First-principles data

H-covered Ge(001)-2×1, reaction SiCl2(g) + H* → SiHCl2* (insertion in a surface bond) at a surface Ge atom, 2.56 nm² cell / ωB97M-V//r²SCAN+rVV10 with a CCSD(T) cluster correction (remark: not checked against measurements) / Ea from the adsorbed state 0.79 eV / transition-state energy relative to the separated reactants 0.21 eV / energy barrier of the reverse step 2.34 eV / ΔE‡_overall, largest rise from any state to a subsequent one 0.79 eV
(Li, Hf)-codoped w-GaN with Li on 12.5% and Hf on 25% of cation sites, stress-free, one quasi-random Ga30Hf12Li6N48 cell / r²SCAN+rVV10 (remark: not checked against measurements) / lattice parameter a 3.315 Å / c 5.113 Å
gaseous Co(CO)3(NO), name: tricarbonyl(nitrosyl)cobalt / B2GP-PLYP-D3(BJ)//ωB97X-D3(BJ) (remark: not checked against measurements; spin-contaminated) / VEA 0.19 eV
AlH2(Me-amd) adsorbed on Al-terminated θ-CuAl2(001), Me-amd: N,N'-dimethylacetamidinate / detailed balance with unit sticking on optB88-vdW//rev-vdW-DF2 (remark: the same calculation in rev-vdW-DF2 missed its lab check on binding energies) / log10(k_des/s⁻¹) at 200 °C -1.5 / log10(k_des/s⁻¹) at 300 °C 2.5 / log10(k_des/s⁻¹) at 400 °C 5.3
gas-phase silylation Pt(MeCp)(CH3)3 + Si2H6 → Pt(MeCp)(SiH3)(CH3)2 + SiH3CH3 / r²SCAN-D4//ωB97X-D3(BJ) (remark: not checked against measurements) / reaction enthalpy ΔHr (298 K) -112.8 kJ mol⁻¹
hexagonal Ru (space group P6_3/mmc, No. 194), off-center N on the Ru site / r²SCAN + defect scattering theory / Δρ0,avg/c in the dilute limit 8.89 μΩ cm per at.% / Δρ0,a/c in the dilute limit 9.79 μΩ cm per at.% / out-of-plane (c-axis) residual resistivity per at.%, dilute limit 7.09 μΩ cm per at.%
a-InGaZnO4 at a low density of 5.24 g/cm³, H atom (neighbours Zn at 1.74 Å (which has 3 O), In at 1.94 Å (3 O); nearest O at 3.05 and 3.08 Å) at an O vacancy holding one H (charge 0; as H on metal; the missing O was bonded to 2 In and 2 Zn; nearest metals In at 1.8 Å, In at 2.2 Å, Zn at 2.3 Å, Zn at 2.5 Å and Ga at 4.0 Å) / r²SCAN (remark: a learned potential made the glass; this form is never the stable one in HSE06) / s-projected atomic spin population (PAW sphere) 0.038 electrons
bare (100) face of TiN, reaction [C5H7O2]* + TiCl4 → Cl* + [C5H7O2]TiCl3* at a full inhibitor layer of acetylacetone (enol) (bound by Hacac → C5H7O2* + ½ H2; 3.4 per nm²), less one molecule per cell,, 1.78 nm² cell, gas at 10 Pa / transition-state theory on rev-vdW-DF2//r²SCAN+rVV10 (remark: not checked against measurements; from a constrained structure, not a true saddle; the adsorbed precursor is ionized, so this holds only at about one per cell; the product can fall back, so it assumes a further step that takes 1 s; with estimated vibrations) / log10 of the site-normalized net reaction rate in s⁻¹ at 150 °C, with competing channels neglected -2.7 / log10 of the site-normalized net reaction rate in s⁻¹ at 250 °C, with competing channels neglected -4.8 / log10 of the site-normalized net reaction rate in s⁻¹ at 350 °C, with competing channels neglected -6.1
perovskite (SrTiO3)_8 containing 4 substitutional Ca at Sr positions, one quasi-random cell, (001) film at 0% biaxial strain, space group Pm, pseudocubic axes a ≤ b / PBEsol on r²SCAN+rVV10 geometries (remark: not checked against measurements; for one orientation of the dopants) / average Born effective charge of Ti along the a axis 6.15 e / mean Born charge of titanium in the b direction 6.80 e / site-averaged BEC of Ti along c 6.92 e / average Born effective charge of O along the a axis -2.90 e / mean Born charge of oxygen in the b direction -3.11 e / site-averaged BEC of O along c -3.15 e
Be in place of Al at the 180° domain wall on (21-30) in wurtzite AlN, an IDB* with a kink every 2½ cells, whose step moves those kinks, charge -1, one defect per 82 Å² of wall / r²SCAN on r²SCAN+rVV10 geometries (remark: not checked against measurements) / ΔE‡ for motion of the undefected domain wall, same area of wall 1.027 eV
Na–Kr pair (neutral atoms, isolated), lowest electronic state found, relative to the separate atoms / scalar-relativistic ωB97M-V (remark: not checked against measurements) / interaction energy ΔE_int at 3 Å 0.169 eV / interaction energy ΔE_int at 3.25 Å 0.108 eV / interaction energy ΔE_int at 3.5 Å 0.072 eV
reaction HI* + F* → HF* + I* on Rh(111) / r²SCAN+rVV10//rev-vdW-DF2 (remark: the same calculation in rev-vdW-DF2 missed its lab check; no saddle, as the path falls straight to the products; the slab's lower magnetic state isn't used; the top lies below the separated reactants or products) / activation energy along the proposed path, from separately adsorbed reactants -0.05 eV
tetragonal (P42/nmc) ZrO2 with Gd on 6.25% of the cation sites, Ti on 3.12% of the cation sites and compensating vacancies on 1.56% of the O sites, stress-free, one quasi-random Zr29Gd2TiO63 cell / r²SCAN (remark: not checked against measurements) / pseudocubic short-axis length 5.115 Å / intermediate axis length of the pseudocubic unit cell 5.115 Å / length of the longest pseudocubic cell edge 5.203 Å
Br* on clean Si(100) (asymmetric-dimer p(2×2) phase), coverage 0.85 per nm² / r²SCAN+rVV10 / net charge of the adsorbed species by Bader partitioning -0.70 e / vacuum level shift upon adsorption 0.09 eV / adsorbate spin magnetic moment from Hirshfeld partitioning (absolute value) 0.00 Bohr magnetons
transition state of the gas-phase protolysis WH2Cp2 + HCOOH → WH2(HCOO)Cp + CpH, singlet path / ωB97X-D3(BJ) / W···C separation in the bond undergoing cleavage 2.19 Å / Mayer bond order of the breaking W–C bond 2.52 / H···O separation in the bond undergoing cleavage 1.96 Å / Mayer bond order of the breaking H–O bond 0.00 / r(W–O) for the bond being formed 2.95 Å / BO_Mayer(W–O) of the forming bond 0.23
splitting of chemisorbed SiH3OCH(CH3)2 into adsorbed SiH2OCH(CH3)2 and a hydrogen adatom on Si-terminated C54-type TiSi2(111) / rev-vdW-DF2 (remark: this method missed its lab check) / activation barrier relative to the adsorbed reactant 0.12 eV / transition-state energy referenced to the vapor-phase reactant -0.59 eV
c-In2O3, Ga hopping between interstitial positions, path: the lowest for long-range travel, charge +3 / r²SCAN (remark: a rival form or path lies close; not checked against measurements) / migration barrier at a hydrostatic volumetric strain of -1.5% 0.979 eV / migration barrier at a hydrostatic volumetric strain of +1.5% 1.094 eV / diffusion barrier for the most favourable orientation under uniaxial [110] loading, strain -1% 0.970 eV / diffusion barrier for the most favourable orientation under uniaxial [110] loading, strain +1% 1.019 eV
rock salt Al0.67Sc0.33N with Ti on 2.08% of the cation sites and C on 2.08% of the anion sites, stress-free, one quasi-random Al31Sc16TiCN47 cell / LDA (remark: the same calculation in r2SCAN+rVV10 missed its lab check) / ΔE relative to wurtzite -4.7 meV per formula unit
gaseous MgCp(NCO) / PBE0-D3(BJ) / d(Mg-C), centre to ligand 2.290 Å / d(Mg-N), centre to ligand 1.881 Å / intrinsic atomic orbital partial charge on the central magnesium 1.73 e / QTAIM charge on the central Mg 1.72 e
a-In–Ga–Zn–O with cation ratio In:Ga:Zn = 1:1:4, Zn atom (bonded to 4 O; 2.62 Å from the defect) at interstitial H (charge -1; as H on metal; nearest metals Zn at 1.7 Å, Zn at 1.8 Å, Zn at 2.4 Å, Zn at 2.6 Å and Zn at 2.6 Å) / LAK on r²SCAN geometries (remark: such values missed their lab check; a learned potential made the glass; usually not the lowest form at this charge) / ⁶⁷Zn C_Q 13.6 MHz
gas-phase dissociation CoCl2(NHMe2) → CoCl(NHMe2) + Cl / PBE0-D3(BJ)//ωB97X-D3(BJ) (remark: not checked against measurements) / bond dissociation energy at 0 K 3.83 eV
fluorosilicate glass (SiOF) with 7% F (modelled as Si36F8O68), one H2 molecule, at one cell's bottleneck, in a ring of 11 Si and 11 O atoms, centred 2.19 Å from the nearest atom of the undisturbed glass, closest contact H to O 2.29 Å / r²SCAN+rVV10 (remark: not checked against measurements; the glass is a bond-switching model) / activation energy of permeability (peak of the lowest-barrier path across the glass, gas-phase reference) 0.19 eV / diffusion activation energy ED (maximum along the most favourable pathway through the glass, measured from the most stable site) 0.31 eV / ΔE_ZPE for the barrier to permeation 0.10 eV
amorphous ternary oxide containing indium and zinc in a mole ratio of 1 to 1, interstitial H (charge 0; as H on metal; nearest metals Zn at 1.8 Å, Zn at 1.8 Å, In at 2.9 Å, In at 3.0 Å and Zn at 3.2 Å) / HSE06 on r²SCAN geometries (remark: not checked against measurements; a learned potential made the glass; the structure isn't a minimum in HSE06; this form is never the stable one in HSE06) / second-moment width √M2 of the full In, Ga and H ESR hyperfine envelope 18.3 mT / rms width of the whole ESR spectrum from In, Ga and H hyperfine coupling with the dominant nucleus omitted 9.8 mT / normalized participation ratio of the spin density (~160-atom cell) 0.043
tetragonal TiBaO3 (space group P4mm, No. 99), tetragonal perovskite structure, in tension along [100], other stresses relaxed / HSE06 on r²SCAN geometries (remark: in r2SCAN the structure is unstable, or nearly so, even before it's strained; on a coarse k-mesh that may miss the band edges) / band-gap energy at the highest point of the r2SCAN stress–strain curve 2.79 eV
nitrogen vacancy near the Si3N4/Si(111) interface, 2.2 Å into the amorphous Si3N4 from interface 2, at a site bonded to 3 Si / HSE06 (remark: one site in one model; this method missed its lab check) / ε(+1/-1) − E_VBM, Si 0.28 eV / trap depth below the Si conduction band, +1/-1 transition 0.84 eV / ε(+1/-1) − E_VBM, a-Si3N4 1.61 eV / trap level (+1/-1) below EC of a-Si3N4 2.84 eV
TiN(111)/o-Hf0.5Zr0.5O2/TiN(111) capacitor, Ti atom (bonded to 5 N at 2.07 to 2.14 Å; 2.2 Å from the defect's centre; 2.3 Å into the electrode from the electrode's outer plane that the polarization points away from) at an N vacancy (3.5 Å into the electrode from the electrode's outer plane that the polarization points towards) in a stack / LAK ΔSCF on r²SCAN geometries (remark: atoms' shifts narrowly missed their lab check; one small model of the interface; the stack's own moments are left out) / Ti 2p3/2 CEBE (zero at EF, scale calibrated to one measured line) 454.78 eV / ΔEB(Ti 2p) relative to the electrode-interior average without the defect -0.20 eV
Cu(110) surface carrying 8.4 adsorbed sulfur atoms per nm², with no termination before adsorption, 0.72 nm² cell / r²SCAN+rVV10 (remark: a rebuilt layer, which a real surface needn't reach; from a provisional projection) / ICOHP_avg,before of retained Cu–Cu back bonds for surface Cu that ends up bonded to 1 added S -0.86 eV / avg. ICOHP (Cu–Cu back bonds, intact), after modification, surface Cu bound to 1 added S -0.79 eV
substitutional Rh on the Cu site in amorphous Cu50Zr50, mean over sites / PBEsol on r²SCAN geometries (remark: the same calculation in r2SCAN missed its lab check; a learned potential made the glass; some hops end in hardly any well; sites were chosen for an easy hop of the host's atom) / ΔEa vs Cu self-diffusion, vacancy hop (barrier difference − binding) -0.10 eV
orthorhombic MoN (space group Pnma, No. 62), Al hopping between interstitial positions, axes b < c < a / r²SCAN / Bader atomic charge of aluminum in the transition-state configuration 2.38 e / local magnetic moment on Al in the transition state 0.0 Bohr magnetons / relaxation volume at the saddle point 23.3 Å^3 / closest Al-N contact in the saddle-point configuration 1.85 Å / closest Al-Mo contact in the saddle-point configuration 2.25 Å
amorphous ternary oxide containing indium and zinc in a mole ratio of 5 to 1, O atom (of a hydroxyl; neighbours In at 2.14 Å (which has 5 O), Zn at 2.46 Å (5 O), In at 2.48 Å (6 O), In at 2.52 Å (6 O); H at 1.012 Å; 1.01 Å from the defect) at interstitial H (charge -1; as a hydroxyl; nearest metals In at 2.6 Å, In at 2.7 Å, In at 2.8 Å, In at 2.9 Å and In at 2.9 Å) / HSE06 on r²SCAN geometries (remark: such values missed their lab check; a learned potential made the glass; it may ionize in a larger cell; metals trap two of the electrons, and in HSE06 such forms are almost never as stable as charge +1; includes a lasting rearrangement of the glass) / oxygen-17 quadrupolar coupling C_Q -4.06 MHz / EFG tensor asymmetry 0.39
α-cristobalite SiO2(101) with 4.9 single silanols per nm², surface O atom (bonded to H and Si, and to Hf of the adsorbate; level with the adsorbate-free surface's top heavy atom) beside the adsorbed product of the step O-HfCl2(OH)* + H2O → O-HfCl(OH)2* + HCl (earlier: HfCl4 binds at O-H and loses Cl as HCl, then H2O replaces the grafted group's Cl with OH, releasing HCl), coverage 0.61 per nm² / PBEsol ΔSCF on r²SCAN+rVV10 geometries (remark: its lab check passed, but had no case like this; the product may have lower forms) / EB(O 1s) (adsorbate-free surface E_vac = 0, calibrated to one experimental line) 539.59 eV / O 1s relative binding energy (substrate line set to zero) 1.64 eV
cyclic surface species cyclo[C(CH2CH3)CH2CH2CH2CH] on the mixed aluminum/cobalt-terminated CoAl(110) face / detailed balance with unit sticking on optB88-vdW//rev-vdW-DF2 (remark: the same calculation in rev-vdW-DF2 missed its lab check on binding energies) / log10(k_des/s⁻¹) at 200 °C 7.5 / log10(k_des/s⁻¹) at 300 °C 9.4 / log10(k_des/s⁻¹) at 400 °C 10.6